When N_O near the a-HfO<sub>2</sub>/a-InGaZn<sub>4</sub>O<sub>7</sub> interface (0.7 Å into the amorphous HfO2 from interface 2, at a site bonded to 3 Hf) is calculated with hybrid DFT (HSE06) (remark: one site in one model; a metastable level; this method missed its lab check; includes rebonding), the vertical trap level E<sub>T</sub> − E<sub>V</sub>(a-InGaZn<sub>4</sub>O<sub>7</sub>) for charge 0 → -1 is 3.33 eV, the ionic relaxation energy in charge state -1 after a vertical transition from charge state 0 is 1.23 eV, the vertical trap level E<sub>T</sub> − E<sub>V</sub>(a-InGaZn<sub>4</sub>O<sub>7</sub>) for charge -1 → 0 is 0.73 eV, the ionic relaxation energy in charge state 0 after a vertical transition from charge state -1 is 1.37 eV and the configuration coordinate displacement ΔQ for the 0/-1 transition is 8.7 amu^½ Å.